DFT-LDA gives a neutral As-on-I antisite in TeAsI [P21/m] (24-atom cell, from the pure elements) (remark: doubtful: it includes the strain energy of another functional's geometry) a defect formation energy of 2.61 eV.

optB88-vdW predicts that Co substituting for Cu (9-fold site) in SrNi4Cu8 [I4/mmm] (12.5% Co) has a N(E) within ~0.4 eV of EF of 0.813 states/eV per atom, a near-EF spin polarization of -32.36 %, a net spin magnetization integrated over the cell of 1.91 Bohr magnetons and a largest atomic spin magnetic moment of 1.443 Bohr magnetons.

DFT (PBEsol) gives GaTi5 [P2/m, no. 10] (remark: doubtful: it relaxed to a cell whose proportions differ from the given one's by over 8%) a mean atomic volume of 16.0 Å^3/atom.

DFT-LDA gives a neutral S-site vacancy (site 3 of 7) in Mo3TiS7Se [Pm, no. 6] (24 atoms/cell) a N(E) within ~0.4 eV of EF of 0.238 states/eV per atom.

MACE-MPA-0 (machine-learned potential) gives the (001) surface of Mg2GeSi2O8 [C2/m, no. 12] (15.2 Å thin film) a surface energy per unit area of 1.30 J m⁻².

DFT (PBEsol) predicts that AuSb [R-3m, no. 166] has an E_form of -0.02 eV per atom.

HSE06 hybrid DFT gives Hg3CdS4 [Pmn21, no. 31] a computed largest spacing between adjacent energy levels near the Fermi level of 0.874 eV and a computed energy separation between the highest filled and lowest empty states of 0.874 eV.

r2SCAN meta-GGA predicts that a neutral Ga-site vacancy (site 3 of 4) in Al2Ga4N5P [Cm, no. 8] (36 atoms/cell) (remark: doubtful) has a net spin magnetization integrated over the cell of 1.072 Bohr magnetons.

r2SCAN meta-GGA gives I substituting for S in AlPSSe3 [P1] (1 in 8) a net spin magnetization integrated over the cell of 1 Bohr magnetons and a largest atomic spin magnetic moment of 0.245 Bohr magnetons.

vdW-DF2 gives the (10-10) surface of InZrSc [P63/mmc, no. 194] (17.3 Å thin film) a work function of 3.88 eV.

r2SCAN meta-GGA gives Y-site Lu (11-fold site) in Bi2GaY6 [P31m, no. 157] (sublattice concentration 1/18) an a of 8.338 Å, a cell parameter along the c axis of 4.300 Å, a mean distance between the dopant and its 11 nearest neighbours of 3.480 Å and a per-atom volume change ΔV/V0 of -0.448 %.

r2SCAN meta-GGA predicts that Zn2Co3Ge2 [R-3m, no. 166] has a N(E) within ~0.2 eV of EF of 0.631 states/eV per atom.

r2SCAN meta-GGA gives a neutral Pd-on-Ti antisite in Ti2PdSi2 [P4/mbm] (30-atom cell) (remark: doubtful: the average over energy may be far from the value at the Fermi level itself, and can even change the other way) a N(E) within ~0.4 eV of EF of 0.551 states/eV per atom.

DFT-LDA predicts that SnY4SbSeS [P2/m, no. 10] has an E_form of -1.58 eV per atom.

HSE12s gives the (11-20) surface of Li4NaNBr2 [R-3m, no. 166] (7.6 Å thin film) a computed band gap of 2.18 eV.

DFT-LDA predicts that SnCa2S3O [Pmc21, no. 26] has a computed band gap of 0.39 eV.

DFT-LDA gives Pt2Se3S [P2/m, no. 10] (remark: doubtful: it includes the strain energy of another functional's geometry) an energy of mixing ΔE_mix (reference states: PtS2 and PtSe2, both in space group R-3m) of 2.860 meV/atom.

DFT (PBEsol) gives a (001) film of Sc3Ga2N5 (about 8 Å thick ({110} on the underlying cubic axes), with P for the outermost N) a N(E) within ~0.2 eV of EF of 0.210 states/eV per atom.

HSE06 hybrid DFT gives Mg substituting for Zn (site 3 of 3) in Zn2SiO4-V [Imma] (1 in 8) a substitution energy of -2.90 eV.

r²SCAN+D4 gives the (11-20) surface of ZnMgLi2N2 [R3m, no. 160] (3.5 Å thin film) an E_vac − E_CBM of 2.10 eV.

HISS gives the (110) surface of TaFe [Pm-3m] (4.3 Å film) (remark: doubtful) a work function of 4.61 eV.

WC gives a (100) film of Rh2Ge (about 11 Å thick, with Au for the outermost Rh) a N(E) within ~0.2 eV of EF of 0.732 states/eV per atom.

r²SCAN+rVV10 predicts that neutral antisite Ir on the Al sublattice (11-fold site) in Al5IrHf [P4/mmm, no. 123] (vs. pure elements, 56 atoms/cell) has a defect formation energy of -0.25 eV.

r2SCAN meta-GGA gives the (110) surface of Rh4Sc4Y5 [I4/m, no. 87] (8.3 Å thin film) a N(E) within ~0.2 eV of EF of 1.170 states/eV per atom.

r²SCAN0 gives a neutral H interstitial in BaIrPdO6 [P312] (27-atom cell) a computed largest spacing between adjacent energy levels near the Fermi level of 2.256 eV, a computed energy separation between the highest filled and lowest empty states of 2.256 eV, a net spin magnetization integrated over the cell of 8 Bohr magnetons and a largest atomic spin magnetic moment of 1.379 Bohr magnetons.

DFT (PBEsol) gives Zn-site Sb (site 3 of 3) in Zn3HgMg2S6 [Cm, no. 8] (sublattice concentration 1/9) a net spin magnetization integrated over the cell of 0.926 Bohr magnetons and a largest atomic spin magnetic moment of 0.280 Bohr magnetons.

r2SCAN meta-GGA predicts that FeCo20Pd9 [P31m] has an a of 4.516 Å and a cell parameter along the c axis of 20.76 Å.

EV93 predicts that the (010) surface of GaNbO4 [P2/c] (11.1 Å film) has an E_vac − E_CBM of 3.78 eV.

HSE06 hybrid DFT predicts that IrRh2Al8 [P1] has a N(E) within ~0.4 eV of EF of 0.266 states/eV per atom.

HSE06 hybrid DFT predicts that Y-site Hf (next to 8 Mg and 6 Y) in Y4Mg5Sr [P4/mmm, no. 123] (sublattice concentration 1/16) has a substitution energy of 1.10 eV.

DFT (PBEsol) predicts that Nb6TeSe [Pm-3] has a bulk modulus B0 of 180 GPa.

r2SCAN meta-GGA gives neutral antisite As on the P sublattice (site 2 of 2) in In5NP2As2 [Cm, no. 8] (30 atoms/cell) a mean outward displacement of first-shell atoms from the defect site of 0.060 Å and a max. displacement of host atoms of 0.064 Å.